Within PET-OMAD-S (machine-learned potential), K4Br3Cl in Pm-3m is found to have a bulk modulus of 16 GPa. Rb4Br3Cl in Pm-3m was studied in DFT (PBEsol), where its bulk modulus equals 14 GPa.